HSE06 ΔSCF on r²SCAN+rVV10 geometries predicts that an F atom (bonded to Ge of the surface; accepting an H bond from O) of reacted XeF2 (split into Xe (with no bond to the surface) and 2 × F (on Ge)) on OH/H-terminated Ge(100)-(2×1) (one of each per dimer, all OH on the same side of the dimer row) (coverage 0.78 × 10¹⁴ cm⁻²) (remark: its lab check passed, but had no case like this; other products may be lower) has a BE(F 1s) relative to E_vac of the surface prior to adsorption (single-line experimental calibration) of 688.89 eV.
HSE06 ΔSCF on r²SCAN+rVV10 geometries gives an F atom (bonded to Mo; F-Mo 1.84 Å; one of 2 alike) of intact adsorbed MoF6 on hydroxylated anatase TiO₂ (001) facet with 4.7 singly coordinated OH groups per nm² (coverage 0.78 × 10¹⁴ cm⁻²) (remark: its lab check passed, but had no case like this; the real surface's full reconstruction is left out; at best metastable, as a reacted form is lower; less sure, as electrons probably drifted into a level that the hole pulls down) a BE(F 1s) relative to E_vac of the surface prior to adsorption (single-line experimental calibration) of 690.61 eV.
r²SCAN ΔSCF on r²SCAN+rVV10 geometries gives an F atom (bonded to C) of intact adsorbed CH2F2 on pristine α-Al₂O₃(0001) (coverage 0.73 × 10¹⁴ cm⁻²) (remark: its lab check passed, but had no case like this) a BE(F 1s) relative to E_vac of the surface prior to adsorption (single-line experimental calibration) of 693.93 eV.
PBEsol ΔSCF on r²SCAN+rVV10 geometries predicts that an F atom (bonded to C; one of 3 alike) of intact adsorbed CF3 on H-covered Ru(0001) (θ = 1 ML, fcc sites) (coverage 0.99 × 10¹⁴ cm⁻²) (remark: its lab check passed, but had no case like this; at best metastable, as a reacted form is lower) has a F 1s core-level binding energy relative to E_F (calibrated against one experimental peak) of 686.01 eV.
r²SCAN ΔSCF on r²SCAN+rVV10 geometries gives an F atom (bonded to C, and to Hf of the surface) of intact adsorbed hexafluoroacetylacetone (enol) on F-terminated monoclinic HfO₂(001) (7.6 bridging F/nm²) (coverage 0.95 × 10¹⁴ cm⁻²) (remark: its lab check passed, but had no case like this; one of several forms of this termination; the surface is metastable, as it has a lower form; at best metastable, as a reacted form is lower) a BE(F 1s) relative to E_vac of the surface prior to adsorption (single-line experimental calibration) of 694.07 eV.
r²SCAN ΔSCF on r²SCAN+rVV10 geometries predicts that an F atom (bonded to 2 Zn of the surface; one of 3 alike) of reacted NF3 (split into NO (with O from the slab, with no bond to the surface) and 3 × F (on Zn)) on fluorinated wurtzite ZnO(10-10), with 11.9 F per nm² (coverage 0.75 per nm²) (remark: its lab check passed, but had no case like this; the surface is metastable, as it has a lower form; other products may be lower) has a BE(F 1s) relative to E_vac of the surface prior to adsorption (single-line experimental calibration) of 691.41 eV.
PBEsol ΔSCF on r²SCAN+rVV10 geometries predicts that an F atom (bonded to Hf; one of 4 alike) of intact adsorbed HfF4 on non-crystalline SiO₂ carrying 4.1 fluorine atoms per nm² of surface (coverage 0.69 × 10¹⁴ cm⁻²) (remark: its lab check passed, but had no case like this; one small patch, and a learned potential made the glass; the surface is metastable, as it has a lower form) has a BE(F 1s) relative to E_vac of the surface prior to adsorption (single-line experimental calibration) of 690.91 eV.
HSE06 ΔSCF gives an added F atom (bonded to 1 Ge at 1.72 Å; 0.9 Å into the amorphous HfO2 from the interface) at a Ge dangling bond (backed by two Ge and one O) with added F (charge 0; 0.2 Å into the amorphous HfO2 from the interface) in a stack of HfO₂/Ge(001) (remark: atoms' shifts narrowly missed their lab check; one small model of the interface) a F 1s peak position in binding energy (zero at the Ge VBM, one-point experimental calibration) of 684.14 eV.
PBEsol ΔSCF on r²SCAN+rVV10 geometries predicts that an F atom (in F5W; bonded to W; F-W 1.90 Å; one of 2 alike) of the adsorbed product of the step O-H* + WF6 → O-WF5* + HF on hydroxylated hexagonal La2O3(0001), with 10.0 OH per nm² (coverage 0.83 per nm²) (remark: its lab check passed, but had no case like this; one of several forms of this termination; the surface is metastable, as it has a lower form; the product may have lower forms; a little less sure, as it converged slowly) has a BE(F 1s) relative to E_vac of the surface prior to adsorption (single-line experimental calibration) of 687.75 eV.
PBEsol ΔSCF on r²SCAN+rVV10 geometries gives an F atom (in BF2; bonded to B, and to Si of the surface) of reacted BF3 (split into BF2 (on N and Si) and F (on Si)) on bare (0001) β-Si₃N₄ (coverage 0.67 × 10¹⁴ cm⁻²) (remark: its lab check passed, but had no case like this; the surface is metastable, as it has a lower form; other products may be lower) a BE(F 1s) relative to E_vac of the surface prior to adsorption (single-line experimental calibration) of 694.61 eV.
PBEsol ΔSCF on HSE06 geometries gives an added F atom (bonded to 1 Si at 1.58 Å; 3.0 Å into the amorphous SiO2 from the interface) at a regular Si-Si bond with added 2 F (charge 0; 1.1 Å into the amorphous SiO2 from the interface) in a stack of SiO₂/Si(001) (remark: atoms' shifts narrowly missed their lab check; one small model of the interface; atoms move off their sites) a F 1s peak position in binding energy (zero at the Si VBM, one-point experimental calibration) of 686.31 eV.
r²SCAN ΔSCF on r²SCAN+rVV10 geometries gives an F atom (in F4Mo; bonded to Mo) of the adsorbed product of the step O-H* + O-MoF5* → (O)2MoF4* + HF (earlier: MoF6 binds at O-H and loses F as HF) on amorphous InGaZnO4 with 6.9 OH per nm² (coverage 0.86 per nm²) (remark: its lab check passed, but had no case like this; one small patch, and a learned potential made the glass; the surface is metastable, as it has a lower form; the product may have lower forms) a BE(F 1s) relative to E_vac of the surface prior to adsorption (single-line experimental calibration) of 690.47 eV.
HSE06 ΔSCF on r²SCAN+rVV10 geometries predicts that an F atom (in C4F5; bonded to C; F-C 1.31 Å; one of 2 alike) of reacted hexafluorobutadiene (split into C4F5 (on Mg and O) and F (on Mg)) on bare, unpassivated (100) MgO (coverage 0.71 × 10¹⁴ cm⁻²) (remark: its lab check passed, but had no case like this; other products may be lower) has a BE(F 1s) relative to E_vac of the surface prior to adsorption (single-line experimental calibration) of 693.21 eV.